First-principles data

r2SCAN meta-GGA run on Ba3Sr3PuO8 (R-3m) finished: energy above hull = 48 meV/atom, cohesive energy = 5.49 eV/atom, density = 5.88 g/cm³, formation energy with spin-orbit coupling = -3.007 eV/atom
r2SCAN meta-GGA run on LaLuCu2O2S2 (P4mm) finished: calculated band gap = 1.70 eV